DFT results

| Compound | System | Method | Remark | Tantalum 4f7/2 core-electron binding energy shift (ΔCEBE) from the same level in the substrate [eV] |
|---|---|---|---|---|
| clean cubic TaN(100) in a distorted geometry | surface Ta atom (bonded to 4 N, and to Cl of the adsorbate; 0.7 Å below the adsorbate-free surface's top heavy atom) beside reacted SiCl2 (split into ClSi (on N and Ta) and Cl (on Ta)), surface coverage 0.65 nm⁻² | RPBE ΔSCF on r2SCAN+rVV10 geometries | its lab check passed, but had no case like this; the thin slab distorts; the surface is metastable, as it has a lower form; includes a rearrangement of the slab; the slab is probably too thin, so it may be 0.4 eV off; other products may be lower | -0.65 |